Y3GaO6 [Cmc2_1, #36] (at 12 GPa) was studied in r²SCAN, where its min. optical phonon freq. at Γ (imag. as negative) equals 96.52 cm^-1.

Within HSE, RbAgPbF6 [P312, #149] is found to have a min. optical phonon freq. at Γ (imag. as negative) of 33.77 cm^-1.

VRh [P2/m, #10] was studied in HSE, where its min. optical phonon freq. at Γ (imag. as negative) equals 125.3 cm^-1.

SrPbFeNbO6 [F-43m, #216] was studied in r²SCAN (remark: not the ground state), where its min. optical phonon freq. at Γ (imag. as negative) equals -122.9 cm^-1.

Within PET-MAD-S 1.6 (machine-learned potential), Hg3SSe2 [P3m1, #156] (-0.8% strain applied along the [11-20] axis) is found to have a min. optical phonon freq. at Γ (imag. as negative) of 16.21 cm^-1.

Within r²SCAN, In2GaN3 [P-3m1, #164] is found to have a min. optical phonon freq. at Γ (imag. as negative) of 81.01 cm^-1, a lattice thermal conductivity at 300 K, averaged over x, y and z of 4.434 W m⁻¹ K⁻¹, a κ_lat ⊥ c at 300 K of 4.268 W m⁻¹ K⁻¹, a c-axis component of the lattice thermal conductivity tensor at 300 K of 4.766 W m⁻¹ K⁻¹ and a directionally averaged lattice thermal conductivity at 300 K without isotope scattering of 4.439 W m⁻¹ K⁻¹.

La4Au2O [I4/mmm, #139] was studied in GGA-PBEsol, where its min. optical phonon freq. at Γ (imag. as negative) equals 40.22 cm^-1.

Sr2BaCd [P4mm, #99] was studied in r²SCAN, where its min. optical phonon freq. at Γ (imag. as negative) equals 50.33 cm^-1.